First-principles data

Task: estimate the r2SCAN meta-GGA result for tetragonal Ge₂NiVZr₂ (space group P4̄m2) (remark: doubtful).
Answer: volume per atom 16.5 Å³ per atom

Q: What does SevenNet-0 (machine-learned potential) give for rhombohedral F₆HgIr (space group R3̄)?
A: The volume per atom is 15.2 Å³ per atom.